DFT results

C54 titanium digermanide, (100) biaxial strain, ε = +2% / PET-OMat-S (machine-learned potential) (remark: without LO-TO splitting) / highest zone-center phonon frequency: 266 cm⁻¹
HfSi2Ta2Zr (I4mm) / r2SCAN (remark: without LO-TO splitting) / highest zone-center phonon frequency: 361 cm⁻¹
ordered Hg0.75Zn0.25S (P-43m) / PBEsol (remark: without LO-TO splitting) / highest zone-center phonon frequency: 292 cm⁻¹
titanium monoselenide (TiSe) (P6_3/mmc) / PBEsol (remark: without LO-TO splitting) / highest zone-center phonon frequency: 274 cm⁻¹
PdSeSr2 (R-3m) / PBEsol (remark: without LO-TO splitting) / highest zone-center phonon frequency: 159 cm⁻¹
LuScSe2 (R-3m) / PET-MAD-S 1.6 (machine-learned potential) (remark: without LO-TO splitting) / highest zone-center phonon frequency: 226 cm⁻¹
Pd2SbSr (R-3m) / PBEsol (remark: without LO-TO splitting) / highest zone-center phonon frequency: 190 cm⁻¹
YWF6 (Fm-3m) / r2SCAN (remark: without LO-TO splitting) / highest zone-center phonon frequency: 605 cm⁻¹
GeLi2SSe3Sn (Cm), (100) biaxial strain, ε = -0.8% / PBEsol (remark: without LO-TO splitting) / highest zone-center phonon frequency: 385 cm⁻¹
BI3 (P63/m), at 8 GPa / r2SCAN+D3(BJ) (remark: without LO-TO splitting) / highest zone-center phonon frequency: 725 cm⁻¹
AuGa2Ti (P4/mmm) / BLYP (remark: without LO-TO splitting) / highest zone-center phonon frequency: 217 cm⁻¹
In2Te (P-3m1) / PET-OMAD-S (machine-learned potential) (remark: without LO-TO splitting) / highest zone-center phonon frequency: 115 cm⁻¹
Cd4Zn3S5Te2 (R3m), -1% biaxial strain in the (0001) plane / PET-OMat-S+D3(BJ) (machine-learned potential) (remark: without LO-TO splitting) / highest zone-center phonon frequency: 323 cm⁻¹
MoGe (P4/nmm) / PET-OMAD-S (machine-learned potential) (remark: without LO-TO splitting) / highest zone-center phonon frequency: 239 cm⁻¹
zirconium disilicide (ZrSi2) (Cmcm), (001) biaxial strain, ε = -3% / HSE06 (remark: without LO-TO splitting) / highest zone-center phonon frequency: 459 cm⁻¹
As2CaMn2 (P-3m1) / HISS (remark: not the ground state; without LO-TO splitting) / highest zone-center phonon frequency: 221 cm⁻¹
ClF2K (R-3m) / PET-MAD-S 1.6 (machine-learned potential) (remark: without LO-TO splitting) / highest zone-center phonon frequency: 446 cm⁻¹
KNaAsH (P3m1) / r2SCAN (remark: without LO-TO splitting) / highest zone-center phonon frequency: 1984 cm⁻¹
CsIn2KPb2 (P4mm) / SevenNet-0 (machine-learned potential) (remark: without LO-TO splitting) / highest zone-center phonon frequency: 96 cm⁻¹
HfIrMgTl (F-43m), lattice fixed to that of MgHfIrAl / r2SCAN (remark: without LO-TO splitting) / highest zone-center phonon frequency: 315 cm⁻¹
InB3AsBi3 (Amm2) / r2SCAN (remark: without LO-TO splitting) / highest zone-center phonon frequency: 556 cm⁻¹
AgCu3Ir (Cm), (001) biaxial strain, ε = +2.4% / PBEsol (remark: without LO-TO splitting) / highest zone-center phonon frequency: 249 cm⁻¹
Al5As3N2 (Imm2) / PBEsol (remark: without LO-TO splitting) / highest zone-center phonon frequency: 682 cm⁻¹
Nb3Au2 (I4/mmm), +1.2% biaxial strain in the (001) plane / HSE06 (remark: without LO-TO splitting) / highest zone-center phonon frequency: 253 cm⁻¹
Cu3Se3TeV (R3m), lattice fixed to that of Cu3VS3Te / r2SCAN (remark: without LO-TO splitting) / highest zone-center phonon frequency: 353 cm⁻¹
YTaN2 (P63/mmc) / HSE06 (remark: without LO-TO splitting) / highest zone-center phonon frequency: 692 cm⁻¹
Bi2O4Sr (C2/m), uniaxially strained by +2% along [001], zero transverse strain / rVV10 (remark: without LO-TO splitting) / highest zone-center phonon frequency: 626 cm⁻¹
silver aluminum selenide (AgAlSe2) (P-4m2) / r2SCAN (remark: without LO-TO splitting) / highest zone-center phonon frequency: 396 cm⁻¹
B27 iron monoboride / PBEsol (remark: without LO-TO splitting) / highest zone-center phonon frequency: 783 cm⁻¹
Bi2OS2 (P4/nmm), under biaxial strain of +3% in the (110) plane, other dimensions fixed / MACE-MPA-0+D3(BJ) (machine-learned potential) (remark: without LO-TO splitting) / highest zone-center phonon frequency: 495 cm⁻¹
CuPt5Zn2 (I4/mmm) / PBEsol (remark: without LO-TO splitting) / highest zone-center phonon frequency: 226 cm⁻¹
InGa2P3 (I-4m2), +2.4% biaxial strain in the (001) plane / r2SCAN (remark: without LO-TO splitting) / highest zone-center phonon frequency: 351 cm⁻¹